Li2NaF3 in P2/m was studied in GGA-PBEsol, where its lowest zone-center optical phonon frequency (negative if imaginary) equals -54.61 1/cm. Nb2TiN3 in P-3m1 was studied in PET-OMat-S (machine-learned potential), where its lowest zone-center optical phonon frequency (negative if imaginary) equals 82.15 1/cm. NbTiCN in Cm was studied in PET-MAD-S 1.6 (machine-learned potential), where its lowest zone-center optical phonon frequency (negative if imaginary) equals 133.4 1/cm. Within PET-OMAD-S (machine-learned potential), Ir2TiZn in Fm-3m (under biaxial strain of -2.4% in the (111) plane, other dimensions fixed) is found to have a lowest zone-center optical phonon frequency (negative if imaginary) of 178.1 1/cm. Within rigid-ion Morse (force field), ordered Sn0.5Ge0.5O2 in Cmmm ((001) plane strained biaxially by +2%) is found to have a lowest zone-center optical phonon frequency (negative if imaginary) of 169.7 1/cm. Sr2ScTaO6 in C2/c (+0.5% biaxial strain in the (001) plane) was studied in GGA-PBEsol, where its lowest zone-center optical phonon frequency (negative if imaginary) equals -59.12 1/cm. hexagonal lutetium(III) oxide ((0001) plane strained biaxially by +1.5%) was studied in PBE+D3, where its lowest zone-center optical phonon frequency (negative if imaginary) equals 100.2 1/cm. Within rev-vdW-DF2, Ga2AsBr in R3m is found to have a lowest zone-center optical phonon frequency (negative if imaginary) of 36.34 1/cm. Within r2SCAN+D3(BJ), In3PSb2 in Imm2 is found to have a lowest zone-center optical phonon frequency (negative if imaginary) of 43.89 1/cm. Within PET-MAD-S 1.6 (machine-learned potential), Bi2Mg4O9 in P-3c1 is found to have a lowest zone-center optical phonon frequency (negative if imaginary) of 73.84 1/cm. SnGeSi2O8 in Pmmm was studied in rigid-ion Morse (force field), where its lowest zone-center optical phonon frequency (negative if imaginary) equals -152.9 1/cm. Within GGA-PBEsol, anti-CdCl2-type cesium monoxide in R-3m ((0001) plane strained biaxially by -1.2%) is found to have a lowest zone-center optical phonon frequency (negative if imaginary) of 50.92 1/cm, a mean electronic dielectric constant ε_∞ of 4.720 and a mean long-wavelength refractive index of 2.172.